First-principles data

| Compound | Space group | Method | Heat of formation [eV atom⁻¹] |
|---|---|---|---|
| VWSi | Pnma, #62 | DFT (r2SCAN) | -0.34 |
| GaCrV₂O₆ | R3, #146 | r²SCAN+U | -2.37 |
| PbSn4Te5 | I4/mmm | r²SCAN+rVV10 | -0.32 |
| Fe₃Te₃O₁₄ | P1, #1 | r²SCAN+U | -1.22 |